Simulation summary

According to r2SCAN meta-GGA, YLuGe2O7 (space group C2, no. 5) has a mean nearest-neighbour (NN) distance of germanium for a coordination number of 4 of 1.754 angstrom. At the DFT (PBE) level, Cu_Zn in Zn4Te3S (space group P-43m, no. 215) (12.5% Cu) shows a length of lattice vector a of 5.963 angstrom, an average of the 4 shortest interatomic distances from the doping site of 2.533 angstrom and a ΔV/V (per-atom volumes) of -1.950 %. According to PBE+U, N_O (1-fold site) in tetragonal PbTiO3 (space group P4mm, no. 99) (8.33% N) (remark: doubtful) has a net spin magnetic moment per cell of 0.136 Bohr magnetons and a largest local magnetic moment (spin contribution) of 0.080 Bohr magnetons. At the optB88-vdW level, InGaAl5PAs6 (space group Cm) (remark: doubtful) shows a harmonic mean of the directional hole effective masses of 0.212 m₀. According to DFT-LDA, NbWO4 (space group P2_1/c, no. 14) has an average DOS within approximately ±0.4 eV of the Fermi level of 0.933 states/eV per atom. According to DFT (PBE), Zr3TeS2 (space group R32, no. 155) has a frequency of the highest optical mode at Γ in the computed cell of 280.3 cm^-1 and an energy of mixing ΔE_mix (reference states: ZrTe and ZrS, both in space group P-6m2) of 129.8 meV per atom. According to PET-OMat-S+D3(BJ) (machine-learned potential), Ge_Ga (site 4 of 4) in Ga2SeS (space group P3m1, no. 156) (1 in 16) has a substitution energy of 1.28 eV. At the DFT (PBE) level, the ZrTiGe2(11-20) surface (space group P-6m2, no. 187) (5.9 Å film) shows a specific surface energy of 1.72 J m-2.